Task: estimate the r2SCAN result for BaAg3In2 (space group P6/mmm).
Answer: volume-normalized absorption cross section of a small nanosphere in water (400–700 nm) 25 μm²/μm³ and volume-normalized absorption cross section of a small nanosphere in water (700–1350 nm) 4.9 μm²/μm³

Task: estimate the r2SCAN result for MgIr5Ga4 (space group P4/mmm).
Answer: cell volume per atom 14.0 Å³/atom